Simulation summary

monoclinic Y₃CoAu (C2/m, #12) by r2SCAN meta-GGA => states at the Fermi level 0.89 per eV per atom
orthorhombic Ni₃Sn (Pmmn, #59) by r2SCAN meta-GGA => absorption of a small sphere in water (400 to 700 nm) 25 μm²/μm³, absorption of a small sphere in water (700 to 1350 nm) 5.1 μm²/μm³
rhombohedral AlRhO₂ (R3̄m, #166) by HSE06 hybrid DFT => calculated band gap 0.00 eV
tetragonal Cu₂InGaSe₄ (I4̄2m, #121) by r2SCAN meta-GGA => electron density of states mass 0.039 m_e, effective density of conduction states at 300 K 2e+17 per cm³, distance to the next conduction band 1.79 eV, hole mass 0.65 m_e, hole density of states mass 1.4 m_e, effective density of valence states at 300 K 4.3e+19 per cm³